compound & symmetry & functional & me* [m_0] \\
\hline
NaGaPbO₄ & I4̄ & GGA-PBEsol & 0.41 \\